Simulation summary

With WC, we obtain for Ga5N2As2Sb (R3m) (remark: doubtful: it includes the strain energy of another functional's geometry) a ΔEf of -0.07 eV atom⁻¹. Calculations on a (10-11)-oriented surface of InGeBr3 (R-3) (thickness t = 12.2 Å) with GGA-PBEsol yield a computed Eg (direct) of 1.932 eV. Calculations on BaSrCaTcO6 (I-4) with WC yield a DOS near EF (about ±0.4 eV) of 0.532 states/eV per atom. Calculations on a sheet of BiSeBr with rev-vdW-DF2 (remark: doubtful) yield a VBM depth below vacuum of 6.36 eV. With r²SCAN, we obtain for the (10-10) surface of MgCd2Zn3S6 (P31m) (11.7 Å film) a VBM depth below vacuum of 6.42 eV. With BEEF-vdW, we obtain for a neutral nickel-on-cobalt antisite defect (Ni(Co)) in CoPtNi3Al3 (P4mm) (32-atom supercell, elemental reference states) (remark: doubtful: it includes the strain energy of another functional's geometry) an energy of formation of -0.02 eV. With HSE, we obtain for bismuth substituting for polonium (Bi(Po)) in FrLiZnPo2 (I-4m2) (1 in every 10 substituted) a ΔE_sub of 1.73 eV. With PET-OMAD-S (machine-learned potential), we obtain for the neutral silicon vacancy (V(Si)) in NbSi (P213) (Si-rich environment, 32 atoms per supercell) an energy of formation of 3.23 eV.